Computed values

1. tetragonal Y4ScAs5 (space group #87): PET-OMat-S (machine-learned potential) softest optical mode frequency at q = 0 (negative if unstable) 97.74 1/cm